Simulation summary

PBE0-D3(BJ)/SMD//B3LYP-D4 with 12 explicit outer waters gives the aqueous-phase cathodic half-reaction [Fe(OH)2(H2O)4]⁺ + H⁺ + e⁻ → [Fe(OH)(H2O)5]⁺ (remark: the method's mean absolute error on like measurements is 0.19 V) a standard reduction potential vs SHE of 0.78 V.
ωB97M-V/SMD//B3LYP-D4 with no outer waters and a literature proton hydration energy predicts that the aqueous half-reaction [MoOF2(OH)(H2O)2] + e⁻ ⇌ [MoF2(OH)3(H2O)]⁻ (remark: this method missed its lab check; the method's mean absolute error on like measurements is 0.49 V; a structure keeps a stray imaginary mode) has a standard reduction potential vs SHE of -0.35 V.
ωB97M-V/SMD//B3LYP-D4 with 12 explicit outer waters predicts that the aqueous half-reaction [MoF(OH)4(H2O)]⁻ + H⁺ + e⁻ ⇌ [MoF(OH)3(H2O)2]⁻ (remark: the method's mean absolute error on like measurements is 0.19 V) has a standard reduction potential vs SHE of 0.03 V.
ωB97M-V/SMD//B3LYP-D4 with 12 explicit outer waters predicts that the aqueous half-reaction [MoOF3(OH)(H2O)]⁻ + e⁻ ⇌ [MoF3(OH)3]²⁻ (remark: the method's mean absolute error on like measurements is 0.19 V; a species may have a lower form) has a standard reduction potential vs SHE of -0.56 V.